Simulation summary

According to transition-state theory on r2SCAN+rVV10, the reaction Si-Si + H2 → Si-H + H-Si of one molecule with one Si-Si bond in Si-rich a-SiN:H with 13 at.% H (Si$_{52}$N$_{56}$H$_{16}$ model) (attack at Si bearing 3 N and 1 Si, leaving Si bearing 3 N and 1 Si at 96°, 109° and 122° to the reacting bond, one 2.26 Å bond chosen for low transition-state energy) (remark: not checked against measurements; the glass is a bond-switching model; may be several orders of magnitude too high; a higher saddle may lie on the way; no tunnelling or back reaction) has a log₁₀ of the elementary-step rate constant in s⁻¹ once the molecule has reached the bond, at 25 °C of -23.6 and a log10 of the reaction rate per bond in s⁻¹ at 25 °C, in equilibrium with the gas at 1 bar of -25.2.

At the BEEF-vdW + harmonic transition-state theory on rescaled rev-vdW-DF2 geometries and vibrations level, inward diffusion of S at the Si-terminated CoSi2(111) surface (2.0 S atoms/nm², from its most stable site on the surface to that up to 2.58 Å deep) (remark: not checked against measurements; the thin clean slab is slightly more stable with its upper planes slid; a lower route may have been missed; the saddle leads to a state with a displaced host atom) shows a log₁₀(k/s⁻¹) at 200 °C of -35.3, a log₁₀(k/s⁻¹) at 300 °C of -27.0 and a log₁₀(k/s⁻¹) at 400 °C of -21.2.

According to transition-state theory on r2SCAN+rVV10, the reaction Si-O + H2 → Si-H + H-O of one molecule with one Si-O bond in amorphous SiOₓ with x = 1.5 (modelled as Si44O66) (at one 1.6 Å bond picked as typical, with the attacked Si bonded to 4 O, and the leaving O to 2 Si at an angle of 156° to the bond) (remark: not checked against measurements; the glass is a bond-switching model; may be several orders of magnitude too high; the attacked bond doesn't fully break; a higher saddle may lie on the way; no tunnelling or back reaction) has a log₁₀ of the elementary-step rate constant in s⁻¹ once the molecule has reached the bond, at 25 °C of -27.1 and a log10 of the reaction rate per bond in s⁻¹ at 25 °C, in equilibrium with the gas at 1 bar of -37.4.

According to r2SCAN+rVV10 + harmonic transition-state theory on rescaled rev-vdW-DF2 geometries and vibrations, outward migration of boron at the Si/Ti-terminated (0001) surface of Ti$_{5}$Si$_{3}$ (2.1 B nm⁻², initial state: lowest-energy site 2.15–4.3 Å deep, final state: lowest-energy site ≤ 2.15 Å deep) (remark: not checked against measurements; the slab may have a lower magnetic state) has a log₁₀(k/s⁻¹) at 200 °C of -22.0, a log₁₀(k/s⁻¹) at 300 °C of -15.9 and a log₁₀(k/s⁻¹) at 400 °C of -11.5.

According to BEEF-vdW + harmonic transition-state theory on rescaled rev-vdW-DF2 geometries and vibrations, inward migration of nitrogen at the Si/Ti-terminated (210) surface of TiSi (axes b < c < a, the most weakly bound atom of an adsorbed layer of 5.1 N atoms/nm² (5 per cell), with the others left on the surface, from its most stable site up to 2.15 Å deep to that 2.15 to 4.3 Å deep) (remark: not checked against measurements) has a log₁₀(k/s⁻¹) at 200 °C of -5.0, a log₁₀(k/s⁻¹) at 300 °C of -1.8 and a log₁₀(k/s⁻¹) at 400 °C of 0.4.

At the transition-state theory on r2SCAN+rVV10 level, the reaction Sr-O + NH3 → Sr-NH2 + H-O of one molecule with one Sr-O bond in SrTiO$_{3}$ in the amorphous state (one Sr–O bond (2.41 Å, chosen for a low saddle-point energy), Sr under attack 7-fold coordinated by O, leaving O shared by 2 Ti and 1 Sr at 106° and 159° to the bond) (remark: not checked against measurements; a learned potential made the glass; other bonds change too; the search is unsure in glasses with a metal; includes the molecule's move from another atom, where it may react more easily; rough, as the saddle's unstable mode wasn't resolved; the attacked bond doesn't fully break; no tunnelling or back reaction) shows a log₁₀ of the elementary-step rate constant in s⁻¹ once the molecule has reached the bond, at 400 °C of 7.9 and a log₁₀ of the elementary-step rate constant in s⁻¹ once the molecule has reached the bond, at 900 °C of 10.1.

According to transition-state theory on r2SCAN+rVV10, the reaction Si-O + H2S → Si-SH + H-O of one molecule with one Si-O bond in organosilicate glass (SiCOH) with CH2 as a quarter of its bridges (modelled as Si32C16O48H32) (at one 1.64 Å bond picked for a low transition state, with the attacked Si bonded to 3 O and 1 C, and the leaving O to 2 Si at an angle of 135° to the bond) (remark: not checked against measurements; the glass is a bond-switching model; may be several orders of magnitude too high; rough, as the saddle's unstable mode wasn't resolved; no tunnelling or back reaction) has a log₁₀ of the elementary-step rate constant in s⁻¹ once the molecule has reached the bond, at 25 °C of -15.8 and a log10 of the reaction rate per bond in s⁻¹ at 25 °C, in equilibrium with the gas at 1 bar of -21.2.

According to rev-vdW-DF2 + harmonic transition-state theory, outward diffusion of B at the W(100) surface (1.2 B atoms/nm², from its most stable site 2.15 to 4.3 Å deep to that up to 2.15 Å deep) (remark: not checked against measurements; a lower route may have been missed) has a log₁₀(k/s⁻¹) at 200 °C of -5.8, a log₁₀(k/s⁻¹) at 300 °C of -2.5 and a log₁₀(k/s⁻¹) at 400 °C of -0.1.

At the r2SCAN+rVV10 + harmonic transition-state theory on rescaled rev-vdW-DF2 geometries and vibrations level, Si in-diffusion at the Al-terminated (110) surface of γ-TiAl (indices of the four-atom cell, 1.5 Si atoms/nm², from its most stable site on the surface to that up to 2.15 Å deep) (remark: not checked against measurements; the slab may have a lower magnetic state; metastable, as a structure with a displaced host atom lies lower; a whole plane shifted sideways, so it may depend on the slab's size; a lower route may have been missed; rough, as the saddle is mainly a motion of other atoms; the saddle leads to a state with a displaced host atom) shows a log₁₀(k/s⁻¹) at 200 °C of -10.8, a log₁₀(k/s⁻¹) at 300 °C of -6.9 and a log₁₀(k/s⁻¹) at 400 °C of -4.1.

According to transition-state theory on r2SCAN+rVV10, the reaction Si-O + HBr → Si-Br + H-O of one molecule with one Si-O bond in HfSiO$_{4}$ in the amorphous state (for one 1.61 Å Si–O bond chosen for a low-energy transition state, attacked Si bonded to 4 O, leaving O bonded to 1 Si and 1 Hf with a bond angle of 109°) (remark: not checked against measurements; a learned potential made the glass; other bonds change too; the search is unsure in glasses with a metal; the molecule is no longer intact at the start; rough, as the saddle's unstable mode wasn't resolved; the attacked bond doesn't fully break; a higher saddle may lie on the way; no tunnelling or back reaction) has a log₁₀ of the elementary-step rate constant in s⁻¹ once the molecule has reached the bond, at 400 °C of 8.6 and a log₁₀ of the elementary-step rate constant in s⁻¹ once the molecule has reached the bond, at 900 °C of 10.5.

At the RPBE + harmonic transition-state theory on rescaled rev-vdW-DF2 geometries and vibrations level, diffusion of N toward the bulk at the stepped Mo(321) surface (initial state: most stable surface site, final state: most stable subsurface site down to 2.15 Å, moving atom: the most weakly adsorbed of 6 N per cell (10.8 nm⁻²), others remain adsorbed) (remark: not checked against measurements; a whole plane shifted sideways, so it may depend on the slab's size) shows a log₁₀(k/s⁻¹) at 200 °C of -8.2, a log₁₀(k/s⁻¹) at 300 °C of -4.5 and a log₁₀(k/s⁻¹) at 400 °C of -1.9.

At the transition-state theory on r2SCAN+rVV10 level, the reaction Si-C + CH3OH → Si-OCH3 + H-C of one molecule with one Si-C bond in H-free a-SiO_xC_y with 9 at.% C (cell composition Si$_{42}$C$_{10}$O$_{64}$) (one representative site: d(Si–C) = 1.93 Å, attacked Si neighbors 2 O + 2 C, leaving C neighbors 4 Si, ∠Si–C–Si = 109°, 113°, 117° from this bond) (remark: not checked against measurements; the glass is a bond-switching model; other bonds change too; may be several orders of magnitude too high; includes the molecule's move from another atom, where it may react more easily; no tunnelling or back reaction) shows a log₁₀ of the elementary-step rate constant in s⁻¹ once the molecule has reached the bond, at 25 °C of -53.6.

At the RPBE + harmonic transition-state theory on rescaled rev-vdW-DF2 geometries and vibrations level, inward migration of oxygen at the Al/Ru-terminated (110) surface of RuAl (5.3 oxygen adatoms per square nanometer (4 per cell), all left on the surface but the most weakly bound, which moves from its best buried site no deeper than 2.15 Å to its best site 2.15 to 4.3 Å deep) (remark: not checked against measurements) shows a log₁₀(k/s⁻¹) at 200 °C of -4.4, a log₁₀(k/s⁻¹) at 300 °C of -1.4 and a log₁₀(k/s⁻¹) at 400 °C of 0.7.

At the transition-state theory on r2SCAN+rVV10 level, the reaction Hf-O + H2 → Hf-H + H-O of one molecule with one Hf-O bond in HfAl$_{2}$O$_{5}$ in the amorphous state (bond length 2.07 Å, site chosen for a low product, attacked atom Hf (7 O), leaving atom O (2 Al, 1 Hf, at 103° and 104° to the bond)) (remark: not checked against measurements; a learned potential made the glass; may be several orders of magnitude too high; the search is unsure in glasses with a metal; rough, as the saddle's unstable mode wasn't resolved; the attacked bond doesn't fully break; a higher saddle may lie on the way; no tunnelling or back reaction) shows a log₁₀ of the elementary-step rate constant in s⁻¹ once the molecule has reached the bond, at 25 °C of -6.0 and a log10 of the reaction rate per bond in s⁻¹ at 25 °C, in equilibrium with the gas at 1 bar of -22.7.

According to RPBE + harmonic transition-state theory on rescaled rev-vdW-DF2 geometries and vibrations, F migration (inward) at Mo$_{3}$Si(110) (Si termination) (initial state: most stable surface site, final state: most stable subsurface site down to 2.15 Å, moving atom: the most weakly adsorbed of 7 F per cell (10.3 nm⁻²), others remain adsorbed) (remark: not checked against measurements; metastable, as a structure with another adatom moved lies lower; the saddle leads to a state with another adatom moved) has a log₁₀(k/s⁻¹) at 200 °C of -43.1, a log₁₀(k/s⁻¹) at 300 °C of -33.4 and a log₁₀(k/s⁻¹) at 400 °C of -26.6.

According to BEEF-vdW + harmonic transition-state theory on rescaled rev-vdW-DF2 geometries and vibrations, outward migration of fluorine at the Al/Ir-terminated (110) surface of IrAl (F adlayer at 5.9 at./nm² (3 at./cell), only the most weakly held atom starting below the surface, from its energetically preferred site within a depth of 2.15 Å to its preferred surface site) (remark: not checked against measurements; a whole plane shifted sideways, so it may depend on the slab's size; the saddle leads to a state with another adatom moved) has a log₁₀(k/s⁻¹) at 200 °C of 12.6, a log₁₀(k/s⁻¹) at 300 °C of 12.7 and a log₁₀(k/s⁻¹) at 400 °C of 12.7.

At the transition-state theory on r2SCAN+rVV10 level, the reaction W-O + NH3 → W-NH2 + H-O of one molecule with one W-O bond in WO$_{3}$ in the amorphous state (attack on the W of an WO5 unit at one 1.94 Å bond chosen for a low saddle point, leaving O shared by 2 W with a bridging angle of 105°) (remark: not checked against measurements; a learned potential made the glass; other bonds change too; its cells are open ones, with large voids; the search is unsure in glasses with a metal; no tunnelling or back reaction) shows a log₁₀ of the elementary-step rate constant in s⁻¹ once the molecule has reached the bond, at 400 °C of 5.0 and a log₁₀ of the elementary-step rate constant in s⁻¹ once the molecule has reached the bond, at 900 °C of 8.3.

According to rev-vdW-DF2 + harmonic transition-state theory, diffusion of O toward the bulk at the stepped Rh(211) surface (initial state: most stable surface site, final state: most stable subsurface site down to 2.15 Å, moving atom: the most weakly adsorbed of 7 O per cell (9.9 nm⁻²), others remain adsorbed) (remark: not checked against measurements; rough, as the saddle is mainly a motion of other atoms; the saddle leads to a state with another adatom moved) has a log₁₀(k/s⁻¹) at 200 °C of -1.5, a log₁₀(k/s⁻¹) at 300 °C of 1.1 and a log₁₀(k/s⁻¹) at 400 °C of 2.9.

According to r2SCAN+rVV10 + harmonic transition-state theory on rescaled rev-vdW-DF2 geometries and vibrations, O migration (inward) at NiAl(100) (Al termination) (oxygen at 1.5 atoms per nm², moving from its lowest energy minimum at depths up to 2.15 Å to its lowest at depths of 2.15 to 4.3 Å) (remark: not checked against measurements) has a log₁₀(k/s⁻¹) at 200 °C of 7.2, a log₁₀(k/s⁻¹) at 300 °C of 8.2 and a log₁₀(k/s⁻¹) at 400 °C of 8.9.